B2 AlRh (Pm-3m)
functional: MACE-MPA-0 (machine-learned potential)
remark: without LO-TO splitting
highest zone-center phonon frequency: 262 cm⁻¹